Calculated properties

[r2SCAN+U] VMnCuO₄ (space group Cmcm): density = 4.76 g/cm³, energy above competing phases = 9 meV/atom
[r²SCAN] W₃Nb₅ (space group P4/mmm): density = 12.33 g/cm³, energy above competing phases = 15 meV/atom, cohesive energy = 7.02 eV/atom, states at Fermi level = 0.85 per eV per atom
[PBEsol] CrB-type GaLa: density = 6.53 g/cm³, states at Fermi level = 0.86 per eV per atom
[r²SCAN] AlAuY₂ (space group Amm2): density = 6.85 g/cm³, energy above competing phases = 30 meV/atom, cohesive energy = 4.51 eV/atom, states at Fermi level = 0.69 per eV per atom